Simulation summary

Task: estimate the PBE result for O₂PbSeZr in P4/mmm (at 6 GPa).
Answer: electron effective mass 0.13 m_0

Task: estimate the PBEsol result for Cd₃HgSeTe₃ in R3m.
Answer: calculated band gap 0.0 eV

Task: estimate the MACE-MPA-0 (machine-learned potential) result for Pb₂Se₂SnTe in Immm.
Answer: shear modulus (VRH average) 19.02 GPa, VRH-averaged elastic modulus E 49.41 GPa, ν_H 0.299, longitudinal sound speed in the polycrystalline material 3.017 km s⁻¹, isotropic aggregate V_S 1.615 km s⁻¹ and Debye temperature from elastic wave velocities 170.8 K

Task: estimate the EAM (force field) result for FePt2Ni2 in Imm2.
Answer: lowest optical phonon frequency at Γ (imaginary shown as negative) 65.74 cm-1